First-principles data

1. CdYZn4 (P6/mmm): HISS lowest optical phonon at the zone centre (negative if imaginary) 75.64 cm⁻¹